Task: estimate the r²SCAN+U result for Mn$_{2}$InW$_{3}$Se$_{8}$ [Cm] (remark: relaxed again into space group C2/m, with a volume 10% larger than its try's; without LO-TO splitting).
Answer: maximum zone-center phonon frequency (no LO-TO splitting) 225 1/cm

Task: estimate the HSE result for As2CuO7Sc [C2].
Answer: calculated E$_{g}$^dir 2.36 eV and calculated E$_{g}$ (with SOC) 2.11 eV

Q: What does r²SCAN give for GeNbO$_{4}$ [I4$_{1}$/amd]?
A: The bulk modulus K is 204 GPa.

Q: What does r²SCAN give for BiCd$_{2}$O$_{2}$(AsO$_{4}$) [Cmc2$_{1}$] (gap: own, wavelength: 589, thickness: 500)?
A: The calculated absorption onset offset E$_{onset}$ − E$_{g}$ is 0.24 eV, the calculated E$_{P}$ at the smallest direct gap is 0.00 eV, the refractive index n (λ = 589 nm) is 2.17 and the birefringence value (Δn) at λ = 589 nm is 0.102.

Task: estimate the r²SCAN result for the CoPdSn$_{4}$ (100) surface [P4/mmm].
Answer: E$_{surf}$ 0.77 J/m^2

Q: What does r²SCAN+rVV10 give for Sr$_{2}$ZnSbP [Cmc2$_{1}$]?
A: The bulk modulus K is 43 GPa.

Task: estimate the harmonic phonons in HSE06+D3 (as a correction to r²SCAN+rVV10's) result for Pb$_{3}$(BO$_{3}$)$_{2}$ [C2/m].
Answer: minimum Γ-point optical mode frequency with the HSE06 hybrid functional (imaginary modes negative) 36 1/cm, highest zone-centre mode wavenumber from HSE06 neglecting LO/TO splitting 1277 1/cm, HSE06 frequency of the lowest cell-doubling zone-boundary mode (imaginary modes shown as negative) 6 1/cm and phonon ω$_{max}$ (HSE06) 1338 1/cm

Q: What does r²SCAN give for spinel Y2CdTe4 [Fd-3m]?
A: The net magnetization is 0.00 μB per atom.

Q: What does r²SCAN+rVV10 give for Er$_{5}$CuS$_{4}$ [C2/m]?
A: The formation enthalpy is -1.89 eV per atom.

Task: estimate the r²SCAN result for the (210) surface of A15 Nb3Ga [Pm-3n].
Answer: work function Φ 4.11 eV

Task: estimate the r²SCAN+rVV10 result for In$_{2}$Te [R-3m].
Answer: bulk modulus K 30 GPa

Task: estimate the r²SCAN result for Ag$_{2}$SiTe$_{2}$Se [Cmc2$_{1}$].
Answer: electronic part of the relative permittivity at the r²SCAN level 9.71

Task: estimate the r²SCANh, of the electrons alone, at long wavelengths result for Cu2ZnSiTeSe3 [P1].
Answer: birefringence 0.032 and RI 2.814

Task: estimate the r²SCAN result for the YMg$_{4}$Pd (212) surface [Pmma].
Answer: E$_{surf}$ 1.08 J/m^2

Task: estimate the r²SCAN+rVV10 result for FeNbTe$_{3}$ [P2$_{1}$/m].
Answer: D$_{calc}$ 6.59 g/cm3, formation energy with respect to competing phases 6 meV atom⁻¹ and atomisation energy per atom 4.21 eV per atom

Task: estimate the r²SCAN+rVV10 result for La$_{2}$TeS$_{2}$ [P-3m1].
Answer: maximum directional lattice thermal conductivity at room temperature from the Boltzmann transport equation with r2SCAN 5.42 W/m·K